Diffusion of interstitial Si in CaPtSi<sub>3</sub> (space group No. 107) (path: the easiest) was studied in r2SCAN on a learned potential's paths, where its migration barrier E<sub>m</sub> equals 0.21 eV.
Within r2SCAN+rVV10, BaCa3Pd (space group I4mm) is found to have an E<sub>exf</sub> of 67.2 meV/Å², an energy per atom required to isolate a layer from the bulk of 449 meV/atom, a monolayer DOS at E<sub>F</sub> of 0.56 per eV per atom, a work function difference ΔΦ between the two faces of the monolayer of 0.31 eV and a layer thickness between outermost atomic planes of 5.83 angstrom.